Computed values

r2SCAN with HSE06 band edges run on monoclinic zinc diarsenide, point defect S(As), Wyckoff position 4e at (0.07, 0.74, 0.89) finished: trap level Et − Ev (+/-) = 0.67 eV, trap depth Ec − Et (+/-) = 0.24 eV
HSE06 hybrid DFT run on lithium niobate-type magnesium titanate, point defect Mg(i) (remark: further charges may be stable) finished: trap level Et − Ev (2+/+) = 3.96 eV, trap depth Ec − Et (2+/+) = 1.15 eV
DD-RSH-CAM run on monoclinic Au3SnP7 in P2_1/m, point defect H(i) (remark: further charges may be stable) finished: trap level Et − Ev (+/-) = 0.32 eV, trap depth Ec − Et (+/-) = 0.07 eV
HSE06 hybrid DFT run on MgO (magnesium oxide), Sc(Mg)–H(i) center (remark: at or just beyond a band edge in HSE06) finished: trap level Et − Ev (0/-) = 6.84 eV, trap depth Ec − Et (0/-) = -0.30 eV